{"formula": "vacant O site near the boundary between non-crystalline Al2O3 and non-crystalline InGa3Zn2O8", "case": "5.2 Å into the amorphous Al2O3 from interface 1, total charge +2, reaction: H in the O vacancy + H on a nearby anion → the vacancy + H2", "xc": "HISS + transition-state theory with a kT/h prefactor", "remark": "one path at one site in one model; the H2 is bound to the site; the reactants have a lower arrangement; not checked against measurements", "log10 of the ZPE-corrected forward rate constant in s⁻¹ at 125 °C": -0.6, "log10 of the ZPE-corrected forward rate constant in s⁻¹ at 400 °C": 5.2}
{"formula": "wurtzite-type AlN substituted with beryllium on 18.8% of the cation sites and compensating nitrogen vacancies on 6.25% of the nitrogen sites", "case": "stress-free, one quasi-random Al39Be9N45 cell", "xc": "DFT-LDA", "clamped static relative permittivity perpendicular to the c axis": 8.00, "static relative permittivity εr along c at constant strain": 9.49}
{"formula": "V_O in low-density a-InGaZnO4 (5.24 g/cm³)", "case": "168-atom sample no. 8", "xc": "HSE06 + transition-state theory with r2SCAN prefactors", "remark": "a learned potential made the glass; not checked against measurements", "log D (base 10, D in cm²/s) at 100 °C with EF pinned at the CBM and trapping in the 0 charge state": -24.2, "log D (base 10, D in cm²/s) at 200 °C with EF pinned at the CBM and trapping in the 0 charge state": -19.3, "log D (base 10, D in cm²/s) at 300 °C with EF pinned at the CBM and trapping in the 0 charge state": -16.1, "log D (base 10, D in cm²/s) at 400 °C with EF pinned at the CBM and trapping in the 0 charge state": -13.9}
{"formula": "ZB GaAs", "case": "vacancy–vacancy defect pair (Vac_{Ga}–Vac_{As}), in its lowest form at each charge", "xc": "DD-r2SCAN", "lowest eigenvalue of the elastic dipole tensor in charge state +1, with the Fermi level at the VBM (positive for lattice expansion) [eV]": -1.0, "P2 (principal elastic dipole components ordered P1 ≤ P2 ≤ P3, positive = expansive), q = +1, EF = E_VBM [eV]": 1.3, "highest elastic dipole principal value for the defect with charge +1, Fermi level at the top of the valence band (expansion positive) [eV]": 4.8}
{"formula": "ZrO2 in the tetragonal P42/nmc structure with Ga replacing 6.25% of the cations and F replacing 3.12% of the anions", "case": "stress-free, one quasi-random Zr30Ga2O62F2 cell", "xc": "r2SCAN+rVV10", "mass density [g/cm³]": 6.027, "effective IR-active phonon frequency [cm-1]": 225}
{"formula": "ZnEt2 adsorbed on fluorinated monoclinic ZrO2(-111), with 18.0 F per nm²", "case": "coverage 0.75 per nm², intact", "xc": "HSE06-D3//r2SCAN+rVV10", "remark": "not checked against measurements; the surface is metastable, as it has a lower form; a bond of the surface opens", "electronic adsorption energy ΔE_ads, exothermic negative [eV]": -0.77}
{"formula": "TiN(100) slab, initially bare, with F surface coverage of 11.2 atoms per square nanometre", "case": "reaction HF(g) → F(surface) + 1/2 H2(g), 0.71 nm² cell", "xc": "rev-vdW-DF2//r2SCAN+rVV10", "remark": "not checked against measurements; the slab may be too thin", "ΔEr averaged over coverage from 0 to this value [eV]": -1.28}
{"formula": "surface reaction N2O(ad) → NO(ad) + N(ad) on ethylbenzene-modified Ru(0001) (1.3 molecules nm⁻²)", "case": "1.59 nm² cell, PhEt: ethylbenzene", "xc": "r2SCAN+rVV10//rev-vdW-DF2", "remark": "the same calculation in rev-vdW-DF2 missed its lab check on clean surfaces' barriers", "activation barrier relative to the adsorbed reactant [eV]": 0.14, "reverse activation barrier from the separately adsorbed products [eV]": 2.37, "apparent activation energy relative to the gas-phase reactant [eV]": -1.53}
{"formula": "dissociative electron capture by gaseous MoHCl2 to give MoCl2 + H⁻", "xc": "B2GP-PLYP-D3(BJ)//ωB97X-D3(BJ)", "remark": "not checked against measurements", "reaction threshold energy from thermochemistry at 0 K [eV]": 1.91}
{"formula": "the gas-phase dissociative ionization e⁻ + AlHI → AlH + I⁺ + 2 e⁻", "xc": "ωB97M-V//ωB97X-D3(BJ)", "remark": "not checked against measurements", "reaction threshold energy from thermochemistry at 0 K [eV]": 12.31}
{"formula": "gaseous RhOF⁻", "case": "quartet, anion of: fluorooxorhodium", "xc": "B2GP-PLYP-D3(BJ)//ωB97X-D3(BJ)", "remark": "the doublet is spin-contaminated, so the true gap may differ much", "ΔEel(quartet → doublet) [eV]": 0.30}
{"formula": "CaTiO3-based perovskite alloy with 1 Y on the Ti sublattice and 1 F on the O sublattice per 8 formula units", "case": "lowest arrangement found, stress-free, space group P1, pseudocubic axes a ≤ b ≤ c", "xc": "DFT (PBEsol)", "remark": "the same calculation in r2SCAN+rVV10 missed its lab check; the cell is polar, so this may be a frozen ferroelectric's response", "a-axis soft-mode frequency [cm-1]": 92, "soft phonon frequency for polarization along b [cm-1]": 85, "soft phonon frequency for polarization along c [cm-1]": 85, "Δε_soft/ε_ion along a": 0.31, "fractional soft-mode contribution to ε_ion along b": 0.28, "soft-mode share of the c-axis lattice permittivity": 0.33}
{"formula": "monoclinic (P21/c) HfO2 with N on 1.56% of the anion sites and F on 1.56% of the anion sites", "case": "stress-free, Hf32O62NF cell", "xc": "DFT-LDA", "remark": "not checked against measurements", "pseudocubic lattice parameter, shortest axis [angstrom]": 5.058, "length of the middle pseudocubic axis [angstrom]": 5.139, "maximum pseudocubic lattice parameter [angstrom]": 5.224}
{"formula": "an isolated pair of neutral Te and Lu atoms", "case": "lowest electronic state found, head-on collision, by centre-of-mass energy", "xc": "scalar-relativistic r2SCAN", "remark": "not checked against measurements", "distance of closest approach at 1 eV [angstrom]": 2.021, "distance of closest approach at 3 eV [angstrom]": 1.948, "distance of closest approach at 10 eV [angstrom]": 1.785, "distance of closest approach at 30 eV [angstrom]": 1.549, "distance of closest approach at 100 eV [angstrom]": 1.250, "distance of closest approach at 300 eV [angstrom]": 0.986}
{"formula": "polar orthorhombic (Pca21) ZrO2 with Zn on 3.12% of the cation sites and compensating vacancies on 1.56% of the O sites", "case": "stress-free, one quasi-random Zr31ZnO63 cell, single domain, axis 1 the long one and 3 along the polarization as counted from fluorite", "xc": "HSE06 hybrid DFT", "remark": "not checked against measurements", "second-order elastic constant C44 [GPa]": 82, "second-order elastic constant C55 [GPa]": 73, "second-order elastic constant C66 [GPa]": 110}
{"formula": "pristine GaN(11-20)", "case": "reaction AlCl3(g) → AlCl2* + Cl* (dissociative adsorption; AlCl2 goes to the N atom and Cl to the Ga atom) at two bonded surface atoms (bare Ga and bare N), 1.14 nm² cell", "xc": "transition-state theory on RPBE//r2SCAN+rVV10", "remark": "r2SCAN+rVV10 missed its lab check on barriers", "log10 k for the surface reaction of the adsorbed reactant (k in s⁻¹, 700 °C)": 5.0, "log10 k for the surface reaction of the adsorbed reactant (k in s⁻¹, 900 °C)": 6.3, "log10 k for the surface reaction of the adsorbed reactant (k in s⁻¹, 1100 °C)": 7.3}
{"formula": "V_O plus 2 N replacing 2 neighboring O, near the a-Al2O3/a-InGaZnO4 heterointerface", "case": "2.0 Å into the amorphous Al2O3 from interface 1", "xc": "HSE06 hybrid DFT", "remark": "one site in one model; a lower structure may be missing; includes a wider rearrangement of the stack; not checked against measurements", "passivation energy E_pass with N2 and O2 molecules as atom reservoirs, negative for exothermic, at mid-gap EF of amorphous InGaZnO4 [eV]": 7.65}
{"formula": "the gas-phase reaction [La(NEtMe)3]2 → 2 La(NEtMe)3", "xc": "ωB97M-V//PBE0-D3(BJ)", "remark": "not checked against measurements", "ΔH_diss at 298 K [kJ/mol]": 211.9, "reaction Gibbs energy, ΔrG, at T = 298 K and p = 1 bar [kJ/mol]": 151, "reaction Gibbs energy, ΔrG, at T = 500 K and p = 1 bar [kJ/mol]": 106, "reaction Gibbs energy, ΔrG, at T = 700 K and p = 1 bar [kJ/mol]": 61}
{"formula": "free-standing h-BN monolayer with one B vacancy and one Cl atom on its surface", "xc": "RPBE-D3(0) on r2SCAN+rVV10 geometries", "remark": "barely checked against measurements", "E(host) + E(free atom) − E(host + atom) at the lowest-energy site [eV]": 2.43, "energy relative to ½ Cl2 (at its deepest site) [eV]": -1.13, "energy relative to an adatom on the pristine sheet (at its deepest site) [eV]": -1.81}
{"formula": "gaseous CH3CH2CH2CH2CH2CH2", "xc": "ωB97M-V//ωB97X-D3(BJ)", "remark": "not checked against measurements", "adiabatic ionization energy (rearranged cation) [eV]": 6.76}
{"formula": "gas-phase reaction In(OMe)3 + NH3 → In(NH2)(OMe)2 + MeOH", "xc": "ωB97M-V//PBE0-D3(BJ) in PySCF", "remark": "not checked against measurements", "reaction enthalpy at 298 K [kJ/mol]": 6.6}
{"formula": "SiHCl3 adsorbate on a clean NiSi(010) substrate, space group Pnma (No. 62, standard setting), b shortest", "case": "coverage 0.89 per nm², reacted: split into SiHCl2 (on Ni and Si) and Cl (on Si), 1 Si-Cl bond opened", "xc": "vdW-DF2", "remark": "not checked against measurements; the thin slab distorts; the surface is metastable, as it has a lower form; other products may be lower", "adsorption energy of the reacted state relative to the gas-phase molecule (negative if exothermic) [eV]": -1.17}
{"formula": "glassy Hf2Si2O5N2", "case": "reaction Si-O + H2O → Si-OH + H-O of one molecule with one Si-O bond, at one 1.64 Å bond picked for a low transition state, with the attacked Si bonded to 3 O and 1 N, and the leaving O to 1 Si and 2 Hf at angles of 90° and 138° to the bond", "xc": "r2SCAN+rVV10", "remark": "this method missed its lab check on reaction energies; a learned potential made the glass; other bonds change too; the search is unsure in glasses with a metal; the attacked bond doesn't fully break", "ΔrG at 25 °C and gas partial pressures of 1 bar each [eV]": 0.06, "ΔrG at 400 °C and gas partial pressures of 1 bar each [eV]": 0.67, "ΔrG at 900 °C and gas partial pressures of 1 bar each [eV]": 1.44}
{"formula": "the reactant complex of the gas-phase reaction CH3C(O)OH + cyclo[NHSiH2NHSiH2] → CH3C(O)OSiH2NHSiH2NH2", "case": "singlet; second reactant: a molecular model of a silazane ring of two Si; surface modeled: silicon nitride", "xc": "PBE0-D3(BJ)//ωB97X-D3(BJ)", "remark": "not checked against measurements; a structure keeps a stray imaginary mode", "enthalpy relative to the separated reactants at 298 K [kJ/mol]": -36.4}